Task: estimate the rev-vdW-DF2//r²SCAN+rVV10 result for CHF$_{3}$ on hydroxylated β-phase Ga$_{2}$O$_{3}$(010), 5.8 terminal and 5.8 bridging OH per nm² (adsorbed without dissociation, 0.73/nm²) (remark: not checked against measurements).
Answer: energy of adsorption, negative when adsorption is favorable -0.42 eV

Task: estimate the DD-r²SCAN result for the point defect Sb$_{Y}$ in cubic Y$_{2}$O$_{3}$ [Ia$\bar{3}$, cubic] (Y site with O coordination number 6 and average bond distance 2.28 Å, supercell moment 0 μB for charge +2, 1 μB for charge +1) (remark: one charge is never the lowest (negative U); the host also self-traps holes; such barriers missed their lab check, and real ones can be far lower).
Answer: classical barrier for hole capture at charge state +1 (configuration-coordinate diagram) 0.97 eV and nonradiative hole capture barrier in the Marcus approximation, charge state +1 before capture 1.23 eV

Q: What does r2SCAN give for an O atom (bonded to 2 Ga and 1 Zn; 2.93 Å from the defect) at interstitial H (charge +1; as a hydroxyl; nearest metals Ga at 2.3 Å, Zn at 2.4 Å, Zn at 2.5 Å, Zn at 2.7 Å and Ga at 2.9 Å) in In-Ga-Zn oxide (amorphous, 1:3:2 metal atomic ratio) (remark: such values missed their lab check; a learned potential made the glass; includes a lasting rearrangement of the glass)?
A: The ¹⁷O quadrupolar coupling constant C_Q is 4.49 MHz and the quadrupolar asymmetry parameter η$_{Q}$ is 0.83.

Task: estimate the r²SCAN molecular dynamics result for the Al primary knock-on atom (PKA) in AlF$_{3}$ (α-AlF$_{3}$, 6 F neighbours, 176-atom supercell at 0 K, PKA direction ≈3° from [11$\bar{2}$0], 38° from the closest bond direction, impact parameter 0.2 Å with the Al atom 4.8 Å ahead).
Answer: max. PKA displacement (E$_{PKA}$ = 35.7 eV) 2.56 Å, max. PKA displacement (E$_{PKA}$ = 42.8 eV) 2.76 Å, max. PKA displacement (E$_{PKA}$ = 51.4 eV) 2.99 Å, max. PKA displacement (E$_{PKA}$ = 56.3 eV) 3.11 Å and max. PKA displacement (E$_{PKA}$ = 61.6 eV) 3.23 Å

Q: What does r2SCAN give for a N$_{O}$-Zr$_{La}$ pair in hexagonal La$_{2}$O$_{3}$ (charge +3, at a 4-fold site of O, C1 symmetry, local vibrational mode: the only one found about its light atoms, mainly a stretch of O-N) (remark: its lab check passed, but had no case like this)?
A: The harmonic wavenumber shift Δν for ¹⁵N-for-¹⁴N substitution at the defect's nitrogen atom is -19.5 cm^-1 and the harmonic isotopic shift on replacing ¹⁶O with ¹⁸O at a site 1.37 Å from the defect's N is -27.5 cm^-1.

Q: What does rev-vdW-DF2 give for solid Os(C9H5F3N3)2(CO)2 (C9H5F3N3 has SMILES FC(F)(F)c1cc(-c2ccccn2)[n-]n1) (molecular crystal, space group P2/c, 4 formula units per primitive cell, an ordered model of a disordered crystal)?
A: The average length of the Os–C bonds is 1.889 Å, the average length of the Os–N bonds is 2.109 Å, the shortest intermolecular nitrogen–hydrogen contact distance is 2.25 Å, the shortest intermolecular oxygen–hydrogen contact distance is 2.23 Å, the shortest intermolecular oxygen–nitrogen contact distance is 2.88 Å and the shortest intermolecular osmium–fluorine contact distance is 4.20 Å.

Task: estimate the r²SCAN+rVV10//rev-vdW-DF2 result for the reaction Ta(CH$_{3}$)$_{3}$Cl$_{2}$* + H* -> Ta(CH$_{3}$)$_{2}$Cl$_{2}$* + CH$_{4}$* on silicon-terminated TaSi$_{2}$(10$\bar{1}$2) precovered with 13.8 H/nm² (1.53 nm² of surface per periodic cell) (remark: the same calculation in rev-vdW-DF2 missed its lab check on clean surfaces' barriers; the surface itself rearranges; the layer rearranges into a higher form than its reference, and a lower one may exist).
Answer: E$_{act}$ vs. separately adsorbed reactants 1.24 eV

Task: estimate the r2SCAN result for a Ga$_{Si}$-Ga$_{Si}$ pair in Si (spin state with total moment 1 μB for defect charge -1 and 0 μB for defect charge -2) (remark: the pair isn't bound at some charges; such values missed their lab check).
Answer: PL band width W(0 K) for hole capture by the -2 state 0.14 eV

Task: estimate the rev-vdW-DF2//r²SCAN+rVV10 result for the etch step (*Ge)2(*GeBr)GeBr + H2O(g) → (*Ge)2(*GeBr)Ge(OH) + HBr(g) (H2O replacing Br) on germanium (100) surface in the 2×1 reconstruction with one bromine atom at each end of every dimer (computational cell spanning 1.28 nm² in the surface plane) (remark: not checked against measurements).
Answer: reactant adsorption energy (negative if bound) -0.46 eV, energy of reaction for infinitely separated reactants and products 0.72 eV, energy of the adsorbed products relative to the separated reactants 0.43 eV and desorption energy of the gas-phase product 0.29 eV

Q: What does harmonic transition-state theory on RPBE//rev-vdW-DF2 give for the decomposition of surface-bound H$_{2}$ to 2 surface-bound hydrogen atoms on Mo(321) already carrying 6.3 I per nm² (1.11 nm² of surface per periodic cell) (remark: getting through the layer probably has a higher barrier; the saddle is mainly another motion than the bond's breaking)?
A: The base-10 logarithm of the per-site reverse rate constant in s⁻¹ at 300 °C and unit coverages is 3.0 and the log10 of the reactive sticking coefficient at 300 °C, neglecting site blocking by the layer is -4.5.

Task: estimate the r²SCAN+rVV10 result for Lu-substituted polar orthorhombic ZrO$_{2}$ with Lu on 6.25% of cation sites and 1.56% of the O sites vacant to compensate it (Zr$_{30}$Lu$_{2}$O$_{63}$ SQS supercell, one configuration, matched to the polar phase's (111) plane at +2% biaxial strain, own lowest-energy orientation).
Answer: Lu effective coordination number 6.3, d$_{mean}$(Lu), bond length 2.232 Å, Zr effective coordination number 6.5, d$_{mean}$(Zr), bond length 2.151 Å, O effective coordination number 3.3 and d$_{mean}$(O), bond length 2.155 Å

Task: estimate the transition-state theory on RPBE with r²SCAN+rVV10's prefactor result for Ag adatom at a close-packed Al(100) step (remark: the same calculation in r2SCAN+rVV10 missed its lab check on barriers).
Answer: k$_{edge}$ per path for hopping along the step foot (T = 25 °C) 1.1e+07 s⁻¹, k$_{edge}$ per path for hopping along the step foot (T = 100 °C) 1.4e+08 s⁻¹, k$_{edge}$ per path for hopping along the step foot (T = 250 °C) 2.4e+09 s⁻¹ and k$_{edge}$ per path for hopping along the step foot (T = 400 °C) 1.2e+10 s⁻¹

Q: What does r2SCAN give for C on Al's site next to C on Al's site in alpha-Al2O3 [R-3c] (charge -2, Ci symmetry, local vibrational mode: the 2nd highest of 5, shared by the defect's C and C) (remark: its lab check passed, but had no case like this)?
A: The Δω$_{harm}$ (¹²C→¹³C at both defect C atoms) is -31.8 cm^-1.

Task: estimate the harmonic transition-state theory on rev-vdW-DF2 result for the reaction SiClF3* → SiF3* + Cl* on Si-terminated tetragonal WSi2(112) precovered with 9.6 F per nm² (1.24 nm² cell) (remark: this method missed its lab check on clean surfaces' barriers; the surface itself rearranges; the layer rearranges into a higher form than its reference, and a lower one may exist; an adsorbed state may be short-lived; the barrier may be too high, as the path starts above the reactants' lowest state; may include a further rebuilding of the surface).
Answer: base-10 logarithm of the per-site reverse rate constant in s⁻¹ at 300 °C and unit coverages -4.2

Task: estimate the r2SCAN result for the 18 O atoms (those within 4 Å of the defect) at an O vacancy holding two H (charge 0; as two H on metals; the missing O was bonded to 4 In; nearest metals In at 2.1 Å, In at 2.2 Å, In at 2.4 Å, In at 2.9 Å and In at 3.9 Å) in non-crystalline In$_{2}$O$_{3}$ (remark: not checked against measurements; a learned potential made the glass).
Answer: mean initial-state ΔE$_{B}$(O 1s) relative to the same atoms with no defect -0.08 eV

Task: estimate the RPBE//rev-vdW-DF2 result for *Ru(PF$_{3}$)$_{5}$ → *Ru(PF$_{3}$)$_{4}$ + *PF$_{3}$ on Ru(0001) (PF$_{3}$ precoverage 1.9 nm⁻²) (1.59 nm² of surface per periodic cell) (remark: any barrier to entering the layer is left out; the saddle is mainly another motion than the bond's breaking; further bonds break past the saddle).
Answer: E$_{TS}$ relative to the gas-phase reactant 2.09 eV

Task: estimate the rev-vdW-DF2 result for an ordered monolayer of the carboxylic acid C12H22O2 (R-COOH → RCOO* + H*, R = undec-10-enyl, H* on a surface anion) on unfunctionalized GaN(10$\bar{1}$0) (3.04 molecules per square nanometre, with 1 in the computational cell) (remark: this kind of calculation missed its lab check).
Answer: height of the monolayer's topmost atom above that of the uncoated surface, excluding hydrogen atoms 10.0 Å

Task: estimate the rev-vdW-DF2 result for adsorbed SiHI$_{2}$ on Si/Ti-terminated Ti$_{5}$Si$_{3}$(0001) (remark: this method missed its lab check; the program warned about an electronic state; some starts fell apart, so it may be short-lived).
Answer: formation energy relative to HI(g), SiH$_{4}$(g) and H$_{2}$(g) -4.45 eV

Q: What does r²SCAN+rVV10 give for the band of the Si-O stretch of OH bonded to Si (mixed with the bend of OH bonded to Si; motion of the slab's own bonds; the higher in wavenumber of 2 such; one mode per cell) at the reacting site before the step O-H* + SiMe2(NMe2)2 → O-SiMe(NMe2)2* + CH4 on amorphous SiO2 with 4.1 OH per nm² (1.5 nm² cell) (remark: one small patch, and a learned potential made the glass)?
A: The d$_{avg}$ of the bonds involved in the stretching mode is 1.596 Å, the bond-projected interatomic force constant in Cartesian coordinates is 32.1 eV/Å² and the contribution of the assigned motion to the band is 46 %.

Task: estimate the binary-encounter-Bethe (BEB) theory on G0W0 levels//ωB97X-D3(BJ) result for gaseous Hf(NMe2)2(OiPr) (name: bis(dimethylamido)(isopropoxo)hafnium) (remark: not checked against measurements).
Answer: total electron-impact ionization cross section Q$_{ion}$(8 eV) 0.735 Å², total electron-impact ionization cross section Q$_{ion}$(10 eV) 1.90 Å², total electron-impact ionization cross section Q$_{ion}$(12 eV) 3.47 Å², total electron-impact ionization cross section Q$_{ion}$(15 eV) 6.77 Å², total electron-impact ionization cross section Q$_{ion}$(20 eV) 14.1 Å² and total electron-impact ionization cross section Q$_{ion}$(30 eV) 24.3 Å²

Q: What does PBEsol give for TiB2 [P6/mmm] (AlB2-type structure, in tension along [10-10], other stresses relaxed) (remark: not checked against measurements)?
A: The critical engineering strain ε$_{c}$ at peak tensile stress is 16 %.

Q: What does HSE06 on r²SCAN geometries give for an In atom (bonded to 5 O and 1 H; to 6 O without the defect; 1.96 Å from the defect) at interstitial H (charge -1; as H on metal; nearest metals In at 1.8 Å, In at 2.0 Å, Ga at 2.8 Å, Ga at 2.8 Å and In at 3.2 Å) in amorphous In-Ga oxide (In:Ga = 1:5) (remark: such values missed their lab check, which had only other elements; a learned potential made the glass; usually not the lowest form at this charge; includes a lasting rearrangement of the glass)?
A: The ¹¹⁵In nuclear quadrupole coupling constant (C_Q) is 273 MHz.

Q: What does rev-vdW-DF2//r²SCAN+rVV10 give for the removal of one surface atom as IrF(g) on initially clean Ir(100) after adsorption of 13.6 F atoms per nm² (simulation cell with a 1.18 nm² cross-section parallel to the surface) (remark: not checked against measurements; an upper bound)?
A: The ΔE$_{removal}$ at the most favorable site found, with any ligands drawn from the surface is 6.75 eV.

Task: estimate the PBEsol on HSE06 geometries result for a Ti$_{Hf}$-Va$_{O}$ pair in polar orthorhombic HfO$_{2}$ [Pca2$_{1}$, orthorhombic] (charge -1, spin 1/2, on the O site with 4 Hf at a mean 2.18 Å, about C1 symmetry, nucleus: Ti with 6 O at 1.99 to 2.56 Å, part of the defect and with the most spin) (remark: the electron may be partly the host's own).
Answer: ∫(ρ↑ − ρ↓) dV over the atom's Voronoi cell 0.773 electrons